Within RPBE//rev-vdW-DF2, the reaction SiClF3* → SiClF2* + F* on Si-terminated hexagonal MoSi2(10-11) is found to have an E$_{TS}$ relative to the gas-phase reactant of 1.28 eV. Within transition-state theory on optB88-vdW//r²SCAN+rVV10, RuO4 adsorbed on a full inhibitor layer of ethanol (bound by EtOH → C2H5O* + ½ H2; 4.7 per nm²), less one molecule per cell, on bare Cu(111) (1.48 nm² cell) (remark: not checked against measurements; the inhibitors move aside, over an unknown barrier; with estimated vibrations) is found to have an Arrhenius activation energy of molecular desorption at 250 °C of 2.96 eV, a base-10 logarithm of the rate constant for desorption of the intact molecule in s⁻¹ at 150 °C of -18.3, a base-10 logarithm of the rate constant for desorption of the intact molecule in s⁻¹ at 250 °C of -11.5 and a base-10 logarithm of the rate constant for desorption of the intact molecule in s⁻¹ at 350 °C of -7.0. the pristine monoclinic HfO$_{2}$($\bar{1}$11) slab after swapping 6.9 O atoms per nm² for 2 F atoms each (periodic surface cell, 1.31 nm² in area) was studied in r²SCAN+rVV10, where its n$_{bb}$,broken per simulation cell equals 0.0. the reaction Ir(EtCp)(cod)* → Ir(cyclo[CCH2CH2CHCHCH2CH2CH])(EtCp)* + H* on Ir(111) precovered with 5.6 NH per nm² (1.61 nm² cell, cod: 1,5-cyclooctadiene) was studied in r²SCAN+rVV10//rev-vdW-DF2 (remark: the same calculation in rev-vdW-DF2 missed its lab check on clean surfaces' barriers; the layer has a lower arrangement that the search missed; the layer rearranges into a higher form than its reference, and a lower one may exist; the search may have missed a lower arrangement of the layer; any barrier to entering the layer is left out), where its E$_{TS}$ relative to the gas-phase reactant equals -0.24 eV. A surface Ni atom (bonded to 6 Al and 4 Ni, and to Si of the adsorbate; 0.1 Å below the adsorbate-free surface's top heavy atom) beside reacted SiMeCl3 (split into CH3Cl2Si (on Ni) and Cl (on Al and Ni)) on clean NiAl(110) (coverage = 1.08/nm2) was studied in r²SCAN on r²SCAN+rVV10 geometries (remark: other products may be lower), where its Bader effective charge of nickel in the ground state equals -1.95 e and its net Bader charge of the core-ionized nickel atom, core-hole charge included equals -1.14 e. Within r2SCAN meta-GGA, Hf2Pd (space group I4/mmm) (r2SCAN structure) is found to have a mean Fermi velocity v$_{F}$ of 5.57 ×10⁵ m/s. Within PBEsol ΔSCF on r²SCAN+rVV10 geometries, a surface Mo atom (bonded to H and 10 Mo, and to C and In of the adsorbate; 0.3 Å above the adsorbate-free surface's top heavy atom) beside the adsorbed product of the step InMe3 → InMe2* + Me* on adsorbate-free Mo (110) facet (coverage = 0.89/nm2) (remark: its lab check passed, but had no case like this; the product may have lower forms) is found to have a Mo 3d5/2 core-electron binding energy (CEBE) from E$_{F}$ on a scale anchored to one measured line of 227.97 eV and a ΔE$_{B}$(Mo 3d5/2) relative to the substrate line of 0.07 eV. Within r²SCAN+rVV10, layered hexagonal (held flat) GaN with Gd on 50% of the cation sites (stress-free, one quasi-random Ga24Gd24N48 cell) is found to have an ECN(Ga) of 3.3, a d$_{mean}$(Ga), bond length of 1.966 Å, an ECN(Gd) of 4.5, a d$_{mean}$(Gd), bond length of 2.324 Å, an ECN(N) of 3.2 and a d$_{mean}$(N), bond length of 2.086 Å. The C-Ga pair (CSi–GaSi) in low quartz (SiO$_{2}$) (charge 0, C1 symmetry, local vibrational mode: the 2nd highest of 2) was studied in r2SCAN meta-GGA (remark: its lab check passed, but had no case like this), where its harmonic isotopic shift Δν relative to ¹²C on ¹³C labeling of the defect's C atom equals -33.3 cm⁻¹ and its harmonic isotopic shift on replacing ¹⁶O with ¹⁸O at a site 1.30 Å from the defect's C equals -13.1 cm⁻¹. Within harmonic transition-state theory on RPBE//rev-vdW-DF2, the reaction SiH4* → SiH3* + H* on Si-terminated CoSi2(111) precovered with 3.6 CO per nm² (1.12 nm² cell) is found to have a log₁₀(k_−1/s⁻¹), reverse step, per site with θ = 1 for each reacting adsorbate, T = 300 °C of 5.0 and a log10 of the reactive sticking probability at 300 °C, assuming no blocking by the layer of -10.1. Within harmonic transition-state theory on RPBE//rev-vdW-DF2, the reaction Hf(N(CH3)2)2* + H* → Hf(N(CH3)2)* + HN(CH3)2* on Si-terminated HfSi(210) (axes b < c < a) (remark: a lower minimum lies just before the saddle; no saddle was found on the path) is found to have a log10 of the forward rate constant in site⁻¹ s⁻¹ at 200 °C and unit coverages of -0.1, a log10 of the forward rate constant in site⁻¹ s⁻¹ at 300 °C and unit coverages of 2.3 and a log10 of the forward rate constant in site⁻¹ s⁻¹ at 400 °C and unit coverages of 4.0. Within r²SCAN ΔSCF on r²SCAN+rVV10 geometries, a C atom (bonded to 2 C and Si) of gaseous trimethoxy(phenyl)silane (SiPh(OMe)3) (free gas-phase molecule) is found to have a C 1s BE (vs. E$_{vac}$, one-point calibration to experiment) of 289.61 eV, a C 1s binding energy shift relative to C bonded to 4 H in gas-phase CH$_{4}$ of -1.24 eV, a C 1s XPS shift due to initial-state effects, relative to C with 4 bonded H neighbors in CH$_{4}$ vapor of 0.44 eV and a final-state contribution to the C 1s core-level shift relative to C bonded to 4 H in gas-phase CH$_{4}$ of -1.68 eV. B2 AuMg (space group Pm$\bar{3}$m) (crystal structure from r2SCAN) was studied in r²SCAN with spin–orbit coupling, where its Sharvin conductance per unit area through the (001) plane equals 0.799 ×10¹⁵ S/m², its Sharvin conductance per unit area through the (110) plane equals 0.834 ×10¹⁵ S/m² and its Sharvin conductance per unit area through the (111) plane equals 0.878 ×10¹⁵ S/m². Within ωB97M-V//ωB97X-D3(BJ), gaseous ICN (name: cyanogen iodide) (remark: not checked against measurements) is found to have a vertical electron affinity of 0.04 eV, an adiabatic electron affinity of 1.65 eV and a vertical photodetachment energy of the anion of 3.47 eV. [Ru(P$_{2}$O$_{7}$)(H$_{2}$O)$_{4}$]⁻ in aqueous solution (octahedral, doublet, ligand bound by 2 phosphoryl O; ligand, in any protonation state: pyrophosphate) was studied in ωB97M-V/SMD//B3LYP-D4 with 12 explicit outer waters, where its net IAO charge on the outer-sphere waters equals -0.06 e. The H-O pair ($\mathrm{H_{i}}$–$\mathrm{O_{i}}$) in monoclinic ZrO$_{2}$ (space group P2$_{1}$/c) (0 charge state, S = 1/2, symmetry close to C1) was studied in PBEsol on HSE06 geometries (remark: this charge is never the stable one), where its total hydrogen spin population equals 0.01 electrons, its total oxygen spin population equals 1.00 electrons and its total zirconium spin population equals -0.01 electrons. Within HSE06 hybrid DFT, interstitial Ir in beta-Si3N4 (space group P63/m) (net spin 1 μB at charge -2 and 0 μB at charge -3, in a metastable form at charge -3) (remark: one charge is never the lowest (negative U); such values missed their lab check) is found to have a Franck–Condon shift d$_{FC}$ in charge state -2, from the geometry of charge state -3 of 0.68 eV, a Huang–Rhys factor S for relaxation in charge state -2 from the geometry of charge state -3 of 9.5, an energy of the effective phonon mode at charge -2, 1D configuration coordinate for the -2/-3 transition of 61 meV, a Franck–Condon shift d$_{FC}$ in charge state -3, from the geometry of charge state -2 of 0.75 eV, a Huang–Rhys factor S for relaxation in charge state -3 from the geometry of charge state -2 of 9.7 and an energy of the effective phonon mode at charge -3, 1D configuration coordinate for the -2/-3 transition of 67 meV. missing oxygen atom in amorphous In-Ga-Zn oxide with In, Ga and Zn in the atomic ratio 4:1:1 (O coordination 3 In + 1 Zn, mean of 4 sites) was studied in HSE06 hybrid DFT (remark: a learned potential made the glass; not checked against measurements), where its minimum activation energy for a single vacancy jump, charge state +2 equals 0.49 eV. The reaction Si-O + H2O → Si-OH + H-O of one molecule with one Si-O bond in La$_{2}$Si$_{2}$O$_{7}$ in the amorphous state (for cleavage of an individual 1.61 Å Si–O bond chosen for a low-lying transition state, target Si bearing 4 O, departing O shared by 1 Si and 2 La at 115° and 144° to that bond) was studied in r²SCAN+rVV10 (remark: this method missed its lab check on reaction energies; a learned potential made the glass; other bonds change too; the search is unsure in glasses with a metal; the attacked bond doesn't fully break), where its energy of the product minus that of the free molecule plus the empty glass equals -0.16 eV. Within PBE0-D3(BJ), the gas-phase reaction Mg(iPrCp)2 → Mg(iPrCp) + iPrCp (remark: not checked against measurements) is found to have a bond dissociation enthalpy at 298 K of 323.3 kJ mol⁻¹ and a reaction entropy ΔS$_{r}$ (298 K, 1 bar) of 219 J/(mol K). An O atom (bonded to 2 In and 1 Zn; 3.24 Å from the defect) at interstitial H (charge -1; as H on metal; nearest metals Zn at 1.6 Å, Zn at 2.0 Å, Ga at 2.5 Å, In at 3.2 Å and In at 3.2 Å) in a-InGaZnO (In:Ga:Zn = 4:2:3) was studied in r2SCAN meta-GGA (remark: not checked against measurements; a learned potential made the glass; usually not the lowest form at this charge; without the cell's charged background, about 0.2 eV higher per unit of positive charge; with the core hole its sign may differ), where its initial-state O 1s core-level shift (CLS) from the mean O binding energy in the defect-free film equals 0.01 eV and its initial-state contribution to the O 1s binding energy shift, referenced to the same atom with no defect present equals -0.09 eV. Within RPBE ΔSCF on r²SCAN+rVV10 geometries, an N atom (in C2H6N; bonded to 2 C, and to 2 W of the surface; one of 2 alike) of reacted Sn(NMe2)4 (split into C4H12N2Sn (on W) and 2 × C2H6N (on W)) on adsorbate-free W (110) facet (coverage = 0.88/nm2) (remark: its lab check passed, but had no case like this; other products may be lower) is found to have a N 1s core-electron binding energy (CEBE) from E$_{F}$ on a scale anchored to one measured line of 398.63 eV. Within HSE06 hybrid DFT, an O vacancy (charge +1; the missing O was bonded to 1 In, 1 Ga and 2 Zn; nearest metals Ga at 1.6 Å, Zn at 2.1 Å, In at 2.3 Å, Zn at 2.7 Å and Ga at 3.4 Å) in amorphous InGaZnO4 (cooled at 270 K/ps) (remark: not checked against measurements; a learned potential made the glass; the structure isn't a minimum in HSE06) is found to have an E(q) − [E(q+1) + E(q−1)]/2 (positive means charge state q is never stable) of 0.88 eV. 6-atom Cu cluster on H-passivated Si(110) with one H per surface Si atom was studied in r²SCAN+rVV10 (remark: this method missed its lab check; reactions weren't searched for, so a lower one may exist), where its energy of a surface-bond-breaking form relative to the ground-state intact form equals -3.54 eV. interstitial Cl in amorphous In2O3 (at a site where it rests at charge -1 as a chloride ion, with Cl bonded to In at 2.52 Å, In at 2.68 Å, In at 2.81 Å, Fermi level at the conduction band minimum, against ½Cl2) was studied in r2SCAN meta-GGA (remark: a learned potential made the glass; not checked against measurements; one site in one model; includes a lasting rearrangement of the glass), where its ΔE$_{f}$ (charge -1) equals -0.02 eV. Within HSE06 ΔSCF on r²SCAN+rVV10 geometries, an N atom (bonded to H, N and C; donating an H bond to O) of intact adsorbed benzotriazole on amorphous Al2O3 with 7.2 OH per nm² (coverage 0.90 per nm²) (remark: not checked against measurements; one small patch, and a learned potential made the glass; the surface is metastable, as it has a lower form) is found to have a core-level N 1s binding-energy shift (relative to N bonded to H, C and N in gaseous benzotriazole) of -0.51 eV. Within transition-state theory on ωB97M-V//r²SCAN+rVV10, the ligand transfer F* + SiCl2(CH3)2 → Cl* + SiFCl(CH3)2, which hands Cl to a top Al atom (originally bonded to 4 F and 2 O) on amorphous AlOF (1.39 nm² cell) (remark: r2SCAN+rVV10 missed its lab check on barriers; a higher saddle may lie on the way; one site of one small amorphous model; the barrier may be largely the molecule's release from another site; the starting site has a lower form) is found to have a log10 of the surface reaction rate constant in s⁻¹ at 150 °C, from the adsorbed state of -1.7, a log10 of the surface reaction rate constant in s⁻¹ at 250 °C, from the adsorbed state of 1.0 and a log10 of the surface reaction rate constant in s⁻¹ at 350 °C, from the adsorbed state of 2.8. Within r2SCAN meta-GGA, an O atom (bonded to 2 In and 1 Ga; 3.99 Å from the defect) at an O vacancy holding one H (charge -1; as H on metal; the missing O was bonded to 3 In and 1 Ga; nearest metals Ga at 1.6 Å, In at 1.7 Å, In at 2.3 Å, In at 2.5 Å and Ga at 3.7 Å) in amorphous In-Ga-Zn oxide (In:Ga:Zn = 3:2:1) (remark: such values missed their lab check; a learned potential made the glass; it may ionize in a larger cell; metals trap two of the electrons, and in HSE06 such forms are almost never as stable as charge +1) is found to have a nuclear quadrupole coupling constant C_Q of ¹⁷O of 5.87 MHz and a η (EFG) of 0.17. La$_{6}$Ge$_{3}$I$_{5}$ (space group C2/m) (r²SCAN geometry, b < c < a setting) was studied in r²SCAN + Boltzmann transport with a constant mean free path (remark: this method missed its lab check; without dispersion, so weakly bound layers or chains may lie too far apart; so anisotropic that a polycrystal's value can lie far from the mean), where its direction-averaged initial slope dρ_H/dB of the ordinary Hall resistivity at 295 K (negative if electron-like) equals -24.3 ×10⁻¹⁰ m³/C. the second transition state in the aqueous cleavage of the Si-C bond of Si(OH)3-CH2SiH3 (a cluster model of SiC or SiCO) by HF2⁻ (1 further explicit water, etchant at 1 mol/L, associative path; at this point: Si-C breaks and H transfer) was studied in B3LYP-D4/C-PCM, where its length of the Si–C bond to the leaving group equals 2.583 Å and its magnitude of the imaginary frequency ν‡ equals 545 cm⁻¹. Within ωB97M-V//ωB97X-D3(BJ), gaseous SiMeF (name: fluoro(methyl)silicon) is found to have a cation relaxation energy (E$_{relaxed}$ − E$_{neutral}$ geometry) of -0.29 eV and an anion relaxation energy (E$_{relaxed}$ − E$_{neutral}$ geometry) of -0.10 eV. the silyl-transfer reaction IrH(CO)$_{4}$ + Si$_{2}$H$_{6}$ → Ir(SiH$_{3}$)(CO)$_{4}$ + SiH$_{4}$ in the gas phase was studied in ωB97M-V//ωB97X-D3(BJ), where its Eckart tunneling coefficient of the highest-lying transition state at 100 °C equals 1.5, its Eckart tunneling coefficient of the highest-lying transition state at 200 °C equals 1.3, its Eckart tunneling coefficient of the highest-lying transition state at 300 °C equals 1.2 and its Eckart tunneling coefficient of the highest-lying transition state at 400 °C equals 1.1.